Computed values

TS2 (Si(OH)2F-OSiH3 + HF, Si–O cleavage, SiO2 cluster model, aq.), 4 further explicit waters, etchant at 1 mol/L, associative path; at this point: H transfer / B3LYP-D4/C-PCM / Si–O_LG distance (LG: leaving group): 1.841 Å / magnitude of the imaginary frequency ν‡: 505 cm⁻¹